Q: What does r2SCAN meta-GGA give for In8Au3Sr3 (C2/m, monoclinic)?
A: The G-modulus is 24.2 GPa, the Young's modulus of elasticity is 63.1 GPa, the lateral contraction ratio ν is 0.31, the theoretical density is 8.24 g cm⁻³, the bulk modulus under hydrostatic loading is 53.7 GPa and the universal elastic anisotropy (A_U) is 0.99.

Q: What does r2SCAN+U give for VMnO4 (Imma, orthorhombic)?
A: The G-modulus is 71.9 GPa, the Young's modulus of elasticity is 182 GPa, the lateral contraction ratio ν is 0.27, the theoretical density is 4.46 g cm⁻³, the bulk modulus under hydrostatic loading is 105 GPa and the universal elastic anisotropy (A_U) is 2.4.

Task: estimate the r2SCAN meta-GGA result for Cr2ScB2 (I4/mmm, tetragonal).
Answer: G-modulus 101 GPa, Young's modulus of elasticity 263 GPa, lateral contraction ratio ν 0.31, theoretical density 5.33 g cm⁻³, bulk modulus under hydrostatic loading 225 GPa and universal elastic anisotropy (A_U) 13

Q: What does r2SCAN meta-GGA give for GaPt2Mg3 (Fd-3m, cubic)?
A: The G-modulus is 49.2 GPa, the Young's modulus of elasticity is 128 GPa, the lateral contraction ratio ν is 0.30, the theoretical density is 8.53 g cm⁻³, the bulk modulus under hydrostatic loading is 106 GPa and the universal elastic anisotropy (A_U) is 0.05.

Task: estimate the r2SCAN meta-GGA result for W6Co6C (Fd-3m).
Answer: G-modulus 118 GPa, Young's modulus of elasticity 312 GPa, lateral contraction ratio ν 0.32, theoretical density 15.1 g cm⁻³, bulk modulus under hydrostatic loading 293 GPa and universal elastic anisotropy (A_U) 0.11

Q: What does r2SCAN+rVV10 give for Cs2S5 (P212121)?
A: The G-modulus is 6.4 GPa, the Young's modulus of elasticity is 16.6 GPa, the lateral contraction ratio ν is 0.31, the theoretical density is 3.24 g cm⁻³, the bulk modulus under hydrostatic loading is 14.1 GPa and the universal elastic anisotropy (A_U) is 0.72.
Measurements on it find a density of 3.19 g/cm³.

Task: estimate the r2SCAN meta-GGA result for AgCu3V4O12 (Im-3).
Answer: G-modulus 115 GPa, Young's modulus of elasticity 297 GPa, lateral contraction ratio ν 0.30, theoretical density 6.05 g cm⁻³, bulk modulus under hydrostatic loading 242 GPa and universal elastic anisotropy (A_U) 0.23

Q: What does r2SCAN meta-GGA give for Sn4InSr (Immm, orthorhombic)?
A: The G-modulus is 20.8 GPa, the Young's modulus of elasticity is 53.0 GPa, the lateral contraction ratio ν is 0.28, the theoretical density is 6.36 g cm⁻³, the bulk modulus under hydrostatic loading is 38.8 GPa and the universal elastic anisotropy (A_U) is 0.33.